Computed values

According to DFT-PBEsol, a neutral vanadium-site vacancy (v_V) in vanadium boride (VB₃) (R3̄m, no. 166) (32-atom cell, V-rich growth conditions) has a ΔE_f of 5.4 eV. At the optB88-vdW level, a neutral Pt-site vacancy (VPt) (site 5 of 5) in Pt₅SSe₈Te (P3m1, no. 156) (45-site supercell, all Δμ = 0 relative to the elemental phases) (remark: doubtful: it includes the strain energy of another functional's geometry) shows a ΔE_f of 1.8 eV. At the DFT-r2SCAN level, a neutral Ga-site vacancy (VGa) (site 1 of 2) in Ga₂Zn₃Ge₃N₈ (P4̄, no. 81) (32-site supercell, all Δμ = 0 relative to the elemental phases) shows a ΔE_f of 7.4 eV. According to DFT-PBEsol, a neutral I-site vacancy (VI) in CsICl₆ (R3̄m, no. 166) (32-site supercell, all Δμ = 0 relative to the elemental phases) (remark: doubtful: the cell's symmetry or starting geometry may have kept it from a lower structure) has a ΔE_f of 5.5 eV.